DFT results

| Crystal | Symmetry | System | Theory | Surface energy σ [J m-2] |
|---|---|---|---|---|
| Pt1 Se1 Te1 | P-3m1, No. 164 | (10-10) surface plane, thickness t = 13.6 Å | PBEsol | 0.73 |